DFT results

1. InAlS2O [C2]: r2SCAN+D3(BJ) mixing energy relative to InAlO3 and InAlS3 in the R32 structure 125.8 meV/atom